At the r2SCAN with semicore states level, an O atom (bonded to 2 In, 1 Ga and 1 Zn at 1.85 to 2.22 Å) in amorphous InGaZnO4 cooled from the melt at 3 K/ps (pristine structure from quench run 4) (remark: such values missed their lab check; a learned potential made the glass) shows a ¹⁷O C_Q of -2.50 MHz.